Calculated properties

According to PBEsol, ZnHg$_{2}$STe$_{2}$ [P3m1] has a B$_{0}$ of 46 GPa.
According to LDA, Ta2WS4Te2 [P3m1] (remark: doubtful: it includes the strain energy of another functional's geometry) has an E$_{f}$ of -0.83 eV per atom.
At the PBEsol+U level, CdCr$_{2}$SnO$_{6}$ [R3] shows a total magnetic moment per atom of 0.60 μB per atom.
At the PET-OMat-S (machine-learned potential) level, Ta$_{2}$NbSbO$_{10}$ [Cm] shows a lowest optical-branch frequency at the BZ center (negative for an imaginary mode) of -32.93 cm⁻¹.